Calculations on Ta2MnPd9 (P4/mmm) with GGA-PBEsol yield a near-Fermi-level density of states (DOS, window half-width ≈ 0.4 eV) of 0.504 states/eV per atom, a spin polarisation in the vicinity of the Fermi level of 2.37 % and a maximum atom-resolved spin moment of 4.197 μB.
Calculations on Ir2NiCuAl2 (P4mm, no. 99) (-1.2% uniaxial strain along [110]) with r²SCAN yield a near-Fermi-level density of states (DOS, window half-width ≈ 0.4 eV) of 0.493 states/eV per atom, a strain energy of 1.818 meV per atom and an axial stress under uniaxial loading (tensile positive) of -3.678 GPa.
Calculations on L10 NiMn (on the lattice of RuMn) with LDA yield a near-Fermi-level density of states (DOS, window half-width ≈ 0.4 eV) of 1.166 states/eV per atom and a maximum atom-resolved spin moment of 2.761 μB.
Calculations on Pb7Bi3O2 (I4/mmm) with vdW-DF-C09 (remark: doubtful) yield a near-Fermi-level density of states (DOS, window half-width ≈ 0.4 eV) of 0.319 states/eV per atom.
Calculations on Sn3Cd3S2Te4 (Pm) (on the lattice of Sn3Ge3S2Te4) with GGA-PBEsol yield a near-Fermi-level density of states (DOS, window half-width ≈ 0.4 eV) of 0.214 states/eV per atom.
Calculations on Hf5ZrMnMg5 (Imm2, no. 44) (on the lattice of Hf5ZrMnZn5) with HSE yield a near-Fermi-level density of states (DOS, window half-width ≈ 0.4 eV) of 0.396 states/eV per atom.
Calculations on triplatinum tetroxide (Pm-3n, no. 223) (-0.5% uniaxial strain along [001]) with SG4 (remark: doubtful) yield a near-Fermi-level density of states (DOS, window half-width ≈ 0.4 eV) of 0.658 states/eV per atom.
With HSE, we obtain for Ti6AlGa2N3 (C2/m, no. 12) (on the lattice of Zr6AlGa2N3) a near-Fermi-level density of states (DOS, window half-width ≈ 0.4 eV) of 0.447 states/eV per atom.
Calculations on In3HfRh8 (P3m1, no. 156) (on the lattice of Cd3HfRh8) with GGA-PBEsol yield a near-Fermi-level density of states (DOS, window half-width ≈ 0.4 eV) of 0.876 states/eV per atom.
Calculations on PdAg2Cu3Sn6 (P3m1, no. 156) (+2% uniaxial strain along [0001], other dimensions held) with GGA-PBEsol yield a near-Fermi-level density of states (DOS, window half-width ≈ 0.4 eV) of 0.367 states/eV per atom, a strain energy of 3.166 meV per atom and an axial stress under uniaxial loading (tensile positive) of 2.713 GPa.
With BEEF-vdW, we obtain for W2MoCrN4 (P-62m, no. 189) a near-Fermi-level density of states (DOS, window half-width ≈ 0.4 eV) of 0.512 states/eV per atom, a spin polarisation in the vicinity of the Fermi level of 26.17 % and a maximum atom-resolved spin moment of 1.220 μB.
Calculations on SnSeTe (P-3m1) with HSE06+D3(BJ) yield a near-Fermi-level density of states (DOS, window half-width ≈ 0.4 eV) of 0.360 states/eV per atom.
Calculations on C20H20F6O4PS12 (P-1, no. 2) (+1.5% uniaxial strain along [010], other dimensions held) with vdW-DF-cx yield a near-Fermi-level density of states (DOS, window half-width ≈ 0.4 eV) of 0.069 states/eV per atom.
With BEEF-vdW, we obtain for TiTa2VS8 (P2/m, no. 10) a near-Fermi-level density of states (DOS, window half-width ≈ 0.4 eV) of 0.504 states/eV per atom, a spin polarisation in the vicinity of the Fermi level of 28.65 % and a maximum atom-resolved spin moment of 1.446 μB.
Calculations on Ge6SSeTe4 (Cm, no. 8) with GGA-PBEsol yield a near-Fermi-level density of states (DOS, window half-width ≈ 0.4 eV) of 0.170 states/eV per atom.
With r²SCAN, we obtain for Ir2As5O12 (C2/m, no. 12) a near-Fermi-level density of states (DOS, window half-width ≈ 0.4 eV) of 0.310 states/eV per atom, a spin polarisation in the vicinity of the Fermi level of -6.39 % and a maximum atom-resolved spin moment of 0.429 μB.